Computed values

| compound | symmetry | method | result |
|---|---|---|---|
| Y2Si5 | Cm, #8 | r2SCAN | formation energy -0.47 eV/atom |
| ZrNbF6 | Fm-3m, #225 | HSE06 | computed least direct gap 2.11 eV |
| BiScTe3 | P63mc, #186 | r2SCAN+rVV10 | net magnetic moment 0.00 μB/atom |
| Sr6TiRu3TaO18(0001) slab | R3, #146 | r2SCAN | surface energy 0.68 J/m2 |
| Gd2Zn2O5 | R-3m, #166 | r2SCAN | density 5.98 g/cm³; energy above competing phases 269 meV/atom; cohesive energy 5.32 eV/atom |
| Cu3ScTi3O9 | P3, #143 | r2SCAN | bulk modulus 113 GPa |
| Fe6GaGe | P4/mmm, #123 | r2SCAN | net magnetic moment 1.88 μB/atom |
| Cu3Os4O12 | P2/m, #10 | r2SCAN+U | largest atomic moment 0.77 μB; magnetisation 0.08 T; size of the spin polarisation at Fermi level 33 % |
| NdTi5Sb | P21/m, #11 | r2SCAN | density 5.55 g/cm³; energy above competing phases 63 meV/atom; states at Fermi level 0.76 per eV per atom |
| Re4OsC | R-3m, #166 | r2SCAN | density 20.05 g/cm³; energy above competing phases 301 meV/atom; cohesive energy 7.43 eV/atom; states at Fermi level 0.71 per eV per atom |
| Ga2Te | P-3m1, #164 | r2SCAN+rVV10 | formation energy -0.10 eV/atom |
| BaSrY2S5 | P4/mmm, #123 | r2SCAN | density 3.62 g/cm³; energy above competing phases 230 meV/atom; cohesive energy 5.24 eV/atom |
| YCF7 | P21 | r2SCAN+rVV10 | volume 13.1 Å³/atom |
| V3O4 | I41/amd, #141 | r2SCAN | largest altermagnetic splitting 0.16 eV; mean altermagnetic splitting 0.031 eV |
| FeAu2 | I4/mmm, #139 | r2SCAN | density 15.59 g/cm³; energy above competing phases 51 meV/atom; cohesive energy 3.79 eV/atom; states at Fermi level 0.57 per eV per atom |
| 2H-vanadium disulfide(0001) slab | P63/mmc, #194 | r2SCAN+rVV10 | ionization energy 6.21 eV |